Calculated properties

formula & case & theory & remark & C_Q (e²qQ/h) of ⁶⁷Zn [MHz] \\
\hline
amorphous oxide with a metal composition of In:Ga:Zn = 2:3:1 & Zn atom (bonded to 5 O; 2.60 Å from the defect) at an O vacancy holding two H (charge +2; as one H on metal and a hydroxyl; the missing O was bonded to 1 In and 2 Ga; nearest metals Ga at 1.9 Å, In at 2.1 Å, Ga at 2.5 Å, In at 3.1 Å and Ga at 3.5 Å) & LAK on r²SCAN geometries & such values missed their lab check; a learned potential made the glass & -14.2 \\
indium zinc oxide (amorphous, 1 In per 2 Zn) & Zn atom (bonded to 4 O; 3.05 Å from the defect) at interstitial H (charge +1; as a hydroxyl; nearest metals Zn at 2.3 Å, Zn at 2.4 Å, Zn at 2.6 Å, Zn at 2.6 Å and Zn at 2.6 Å) & LAK on r²SCAN geometries & such values missed their lab check; a learned potential made the glass & 28.7 \\
amorphous In-Ga-Zn oxide (In:Ga:Zn = 2:1:3) & Zn atom (bonded to 4 O; 3.27 Å from the defect) at an O vacancy holding one H (charge -1; as H on metal; the missing O was bonded to 2 In and 2 Zn; nearest metals Zn at 1.8 Å, Zn at 1.9 Å, In at 2.4 Å, In at 3.1 Å and Zn at 3.5 Å) & HSE06 on r²SCAN geometries & such values missed their lab check; a learned potential made the glass; the structure isn't a minimum in HSE06; it may ionize in a larger cell; metals trap two of the electrons, and in HSE06 such forms are almost never as stable as charge +1 & 22.1 \\
amorphous Ga-Zn oxide (Ga:Zn = 1:1) & Zn atom (bonded to 4 O; 2.58 Å from the defect) at interstitial H (charge +1; as a hydroxyl; nearest metals Ga at 2.4 Å, Zn at 2.6 Å, Ga at 3.2 Å, Zn at 3.4 Å and Zn at 3.6 Å) & LAK on r²SCAN geometries & such values missed their lab check; a learned potential made the glass; includes a lasting rearrangement of the glass & -13.0 \\